Computed values

## Rh(CH2CHCH2)(CO)2 + In(CH3)3 → Rh(CH3)(CO)2 + In(CH2CHCH2)(CH3)2 (gas-phase ligand exchange)
ωB97X-D3(BJ) results
Rh-C distance (reacting bond in the first reactant): 2.17 Å
Rh-C Mayer bond order (reacting bond in the first reactant): 1.51
Hirshfeld charge on the Rh in the first reactant: 0.16 e
In-C distance (reacting bond in the second reactant): 2.15 Å
In-C Mayer bond order (reacting bond in the second reactant): 1.03
Hirshfeld charge on the In in the second reactant: 0.60 e